Simulation summary

We ran LDA on monoclinic PbMgSn2SeS3 (#8) (constrained to the PbCdSn2SeS3 lattice) (remark: doubtful) and found that its effective mass of electrons is 0.30 m₀.
When tetragonal AgNa2VSe4 (#121) (constrained to the KNa2VSe4 lattice) is calculated with rSCAN, the effective mass of electrons is 0.68 m₀.
We ran PBEsol on cubic ZnN2O6 (#205) and found that its effective mass of electrons is 7.49 m₀.
We ran r²SCAN on tetragonal NaMnBi (#129) (remark: doubtful) and found that its effective mass of electrons is 0.76 m₀.
We ran LDA on cubic CSe2 (#205) (external pressure of 1 GPa) and found that its effective mass of electrons is 1.26 m₀.
When monoclinic GaAl7P2As6 (#6) (biaxially strained by +2% in the (100) plane, cell otherwise fixed) is calculated with PBEsol, the effective mass of electrons is 0.15 m₀.
We ran TASK on monoclinic C10H8BrSb3O2 (#11) and found that its effective mass of electrons is 1.04 m₀.
When orthorhombic BaSrZr2O6 (#51) (ordered, space group Pmma, 67% unlike pairs) is calculated with r²SCAN, the effective mass of electrons is 0.59 m₀.
We ran r²SCAN+D3(BJ) on tetragonal CsRbCa2P2 (#99) and found that its effective mass of electrons is 0.30 m₀.
We ran TASK on C6H22N2O6P2 (P21/c) and found that its effective mass of electrons is 1.32 m₀.
When cubic K3NaNb4O12 (#229) is calculated with HSE06, the effective mass of electrons is 0.40 m₀.
We ran PBEsol on cubic Ca2Ta2O7 (#227) ([110] axis strained uniaxially by -1%) and found that its effective mass of electrons is 0.68 m₀.
When orthorhombic Ta3N5 (#63) ([001] axis strained uniaxially by -3%) is calculated with PBEsol, the effective mass of electrons is 0.41 m₀.
When CsBaP (P4/nmm) is calculated with PBEsol, the effective mass of electrons is 0.31 m₀.
We ran optB88-vdW on rhombohedral CS14 (#166) (external pressure of 2 GPa) (remark: doubtful) and found that its effective mass of electrons is 0.49 m₀.
We ran PBEsol on tetragonal Ba5Sb2OSe (#123) and found that its effective mass of electrons is 0.19 m₀.
We ran HSE06+D3 on rhombohedral As2O3 (#160) (-3% strain along [1-100], no Poisson relaxation) and found that its effective mass of electrons is 1.26 m₀.
When monoclinic Zn2Si2P3Sb (#5) is calculated with LDA (remark: doubtful), the effective mass of electrons is 0.26 m₀.
When triclinic C8H6BrN3O2 (#2) ((001) plane strained biaxially by +1.2%) is calculated with r²SCAN+D3(BJ) (remark: doubtful), the effective mass of electrons is 4.98 m₀.
When cubic BeTiIrAl (#216) is calculated with mBJ+SOC (remark: doubtful), the effective mass of electrons is 1.38 m₀.
When trigonal Sr2SI2 (#164) is calculated with r²SCAN+D3(BJ), the effective mass of electrons is 0.59 m₀.
When monoclinic Cd2SnGeP2Sb2 (#5) is calculated with LMBJ, the effective mass of electrons is 0.05 m₀.
When SrLaAlO4 (I4mm) is calculated with HSE06, the effective mass of electrons is 0.57 m₀.
We ran MS-PBEl on monoclinic Si2H2Cl4 (#14) (remark: doubtful) and found that its effective mass of electrons is 2.02 m₀.